Within r2SCAN+rVV10, Hg₂SnGeAs₄ (space group I4̄) is found to have a Vzz(Ge) of 0.12 ×10²¹ V/m², a modulus of the germanium nuclear quadrupole coupling e²Qq/h of 0.583 MHz and a highest-frequency Ge NQR line of 0.097 MHz.
Within G₀W₀@r2SCAN, plus r2SCAN's shift by spin-orbit coupling, LaCuOTe (space group P4/nmm) (structure from r2SCAN relaxation) is found to have a calculated bandgap energy of 2.2 eV. When LaCuOTe (P4/nmm) is measured, the band gap is 2.31 eV (298 K, bulk sample).